Compound, Space group, Case, Theory, Result, expt.
Cu3Au-type HfRh3, -, "under biaxial strain of -3.6% in the (001) plane, other dimensions fixed", DFT (PBEsol), mean distance to the nearest neighbour 2.655 Å; shortest distance from Rh to its first shell of neighbours 2.655 Å; longest distance from Rh to its first shell of neighbours 2.705 Å, -
rock-salt TaC, Fm-3m, at 8 GPa, PET-OMAD-S (machine-learned potential), longitudinal speed of sound in a polycrystal 6.091 km/s; transverse speed of sound in a polycrystal 3.307 km/s; elastic Debye temperature 499.0 K, "TaC (Fm-3m) at ambient pressure: Debye temperature 489 K (calorimetric, computed per mole of metal atoms only, low-temperature specific heat)"